Simulation summary

compound	symmetry	case	functional	remark	formation energy [eV]
1T-PdSe2	P-3m1	neutral Pd-on-Se antisite, 27-atom cell, Se-rich	PET-OMAD-S (machine-learned potential)	doubtful: it includes the strain energy of another functional's geometry	1.72